Calculated properties

Q: What does r2SCAN, from the Fermi surface give for Ir?
A: The average plasma frequency is 10.85 eV.

Task: estimate the DFT (PBEsol) result for the (110) Nb2OsB2 surface [P4/mnc, no. 128].
Answer: surface energy 3.4 J/m²

Task: estimate the r2SCAN meta-GGA result for the (110) V8NH2 surface [C2/m, no. 12] (remark: perhaps lowered by a distortion).
Answer: surface energy 2.6 J/m²

Q: What does r2SCAN meta-GGA give for BeSnP2 [I-42d]?
A: The B0 is 79 GPa.

Task: estimate the HSEsol result for Cu8Mg4Ge4PTe15 [Cm, no. 8].
Answer: cell volume per atom 27 Å³ per atom

Q: What does derived from HSE06, and from the study of doping limits (r2SCAN, against HSE06's band edges) give for gamma-MnP4?
A: The width of the Fermi-level window between the doping limits is 2.52 eV.

Task: estimate the r2SCAN meta-GGA result for the (0001) KHoO2 surface [R-3m, no. 166].
Answer: surface energy 0.8 J/m²

Task: estimate the r2SCAN+rVV10 result for CuIn2AsSe2 [I-4m2, no. 119].
Answer: shear modulus G 24 GPa and elastic modulus 65 GPa

Q: What does r2SCAN meta-GGA give for Sr3GaGe3 [C2/m, no. 12]?
A: The cell volume per atom is 27 Å³ per atom.

Q: What does r2SCAN+rVV10 give for calcium-ferrite-type CaGa2O4 [Pnma]?
A: The formation enthalpy is -2.5 eV/atom.

Task: estimate the HSE06 hybrid DFT result for La2HgO2S2 [C2/m, no. 12].
Answer: calculated smallest direct gap 3.66 eV and calculated electronic band gap Eg with SOC included 3.13 eV

Q: What does r2SCAN meta-GGA give for the (111) surface of Lu2Ge2O7 [C2/m]?
A: The surface energy is 1.2 J/m².

Task: estimate the the study of a defect (r2SCAN+rVV10, against HSE06's band edges) result for interstitial Co in luzonite-type In3GaAs4 [P-43m].
Answer: mid-gap defect formation energy in the most favourable chemical-potential limit 1.60 eV and interstitial E_f at EF = Eg/2 (elemental chemical potential) 1.60 eV

Task: estimate the r2SCAN meta-GGA result for the (110) ZrRh2Cu surface [P4/mmm, no. 123].
Answer: work function 4.2 eV

Q: What does r2SCAN meta-GGA give for LaMg2Si2 [P4/mmm]?
A: The mean E_vac for a set of vacancies is 1.49 eV.

Q: What does G0W0 from r2SCAN (with r2SCAN's spin-orbit coupling added) give for Ag4TeSe5 [P-1]?
A: The calculated min. direct gap (G0W0, incl. SOC) is 0.96 eV and the calculated difference between the direct and fundamental band gaps (G0W0+SOC) is 0.21 eV.

Q: What does HSE06 hybrid DFT give for Sr19Ga9N9 [C2/m, no. 12]?
A: The calculated electronic band gap is 0.0 eV.

Task: estimate the r2SCAN meta-GGA result for the (012) surface of BaPd2SnSb [P21/m].
Answer: work function 4.0 eV

Q: What does r2SCAN meta-GGA give for Mn3O4 [I41/amd, no. 141]?
A: The B0 is 143 GPa.
When it is measured, the bulk modulus is 137 GPa (hausmannite, powder, isothermal, pressure derivative assumed 4, static compression).

Task: estimate the r2SCAN meta-GGA result for Ba3Sc(BO3)3 [R-3, no. 148].
Answer: position of the hole polaron level relative to the valence band edge 2.03 eV and EST (hole) 0.788 eV

Task: estimate the r2SCAN+U+rVV10 result for Ba16Mn7SnI48 [P-1, no. 2].
Answer: calculated electronic band gap 3.0 eV

Task: estimate the r2SCAN meta-GGA result for LiCuMnO4 [Imma].
Answer: maximum local magnetic moment 2.52 Bohr magnetons, μ0M 0.17 T and ferromagnetic stabilization energy relative to the lowest competing magnetic order -76 meV per magnetic atom

Q: What does G0W0 from r2SCAN give for Sr2LaGa11O20 [Cm]?
A: The one-shot GW band gap is 5.38 eV.

Task: estimate the r2SCAN meta-GGA result for Mn5Pd [Cmmm, no. 65].
Answer: shear modulus G 53 GPa and elastic modulus 133 GPa